{"compound": "TiFe14Ge", "space_group": "Cmmm", "method": "DFT-r2SCAN", "quadrupole coupling size (Ge) [MHz]": 16.5, "highest NQR line (Ge) [MHz]": 2.54}